With RPBE on rescaled r2SCAN geometries, we obtain for cleavage along a (0001) plane doped with Ta at Ru sites in elemental ruthenium (Ru) in P6₃/mmc, no. 194 (5.26 Ta per nm² or 1 per 3 primitive cells of the plane, neutral cell, cut between atomic planes 2.13 Å apart) (remark: the same calculation in r2SCAN missed its lab check) a change in relaxed work of separation per Ta atom (bulk-to-surface segregation energy, negative if embrittling) of -0.21 eV and a relative shift of the relaxed separation work from the pure-crystal value of -3.6 %.